Computed values

cubic Ga2Fe6B in Fm-3m by DFT (r2SCAN) -> mass density 7.62 g cm⁻³, signed distance to the hull of all other phases (positive above) 145 meV/atom, cohesive energy Ec 4.45 eV atom⁻¹, total DOS at the Fermi energy 0.81 per eV per atom
zinc-blende ZnTe by r²SCAN+rVV10 -> mass density 5.70 g cm⁻³, cohesive energy Ec 2.63 eV atom⁻¹; vs experiment: density 5.64 g/cm³ (300 K), cohesive energy 2.4 eV per atom
orthorhombic PtBa2H6 in Cmce by DFT (r2SCAN) -> mass density 6.07 g cm⁻³, signed distance to the hull of all other phases (positive above) -21 meV/atom, cohesive energy Ec 3.31 eV atom⁻¹
cubic Al6Sr4O12Te in I-43m by DFT (r2SCAN) -> mass density 3.33 g cm⁻³, signed distance to the hull of all other phases (positive above) -14 meV/atom, cohesive energy Ec 6.06 eV atom⁻¹
monoclinic Mn4Tb3CaO12 in Pm by DFT (r2SCAN) -> mass density 7.02 g cm⁻³, signed distance to the hull of all other phases (positive above) 0 meV/atom, total DOS at the Fermi energy 0.11 per eV per atom
orthorhombic Mo2Na2O7 in Cmce by DFT (r2SCAN) -> mass density 3.71 g cm⁻³, signed distance to the hull of all other phases (positive above) -18 meV/atom, cohesive energy Ec 5.23 eV atom⁻¹; vs experiment: density 3.53 g/cm³ (orthorhombic)
monoclinic Cr3RbS5 in C2/m by DFT (r2SCAN) -> mass density 3.78 g cm⁻³, signed distance to the hull of all other phases (positive above) -14 meV/atom, cohesive energy Ec 4.07 eV atom⁻¹
tetragonal Bi2SnHg in P4/mmm by r²SCAN+rVV10 -> mass density 9.90 g cm⁻³, signed distance to the hull of all other phases (positive above) 89 meV/atom, cohesive energy Ec 2.24 eV atom⁻¹, total DOS at the Fermi energy 0.50 per eV per atom
hexagonal HoLiGe in P-62m by DFT (r2SCAN) -> mass density 6.78 g cm⁻³, signed distance to the hull of all other phases (positive above) -87 meV/atom, total DOS at the Fermi energy 0.04 per eV per atom
hexagonal Mo3Zn2O8 in P63mc by r²SCAN+U -> mass density 6.35 g cm⁻³, signed distance to the hull of all other phases (positive above) 94 meV/atom
rhombohedral NbHf3C4 in R-3m by DFT (r2SCAN) -> mass density 11.56 g cm⁻³, signed distance to the hull of all other phases (positive above) 5 meV/atom, cohesive energy Ec 7.98 eV atom⁻¹, total DOS at the Fermi energy 0.23 per eV per atom
trigonal Mn2CuF9 in P-3m1 by r²SCAN+U -> mass density 3.50 g cm⁻³, signed distance to the hull of all other phases (positive above) 33 meV/atom, total DOS at the Fermi energy 0.13 per eV per atom